DFT results

formula & theory & remark & E(substitutional Zn) − E(most stable Zn state there) [eV] & energy of the Zn_Cu–V_Cu pair relative to the most stable Zn state there [eV] & E(Zn interstitial or interstitialcy) − E(most stable Zn state there) [eV] \\
\hline
intergranular diffusion of Zn along the Σ5 (210)[001] symmetrical tilt boundary in fcc Cu & DFT (PBEsol) & the same calculation in r2SCAN missed its lab check & 0.00 & 0.30 & 0.33 \\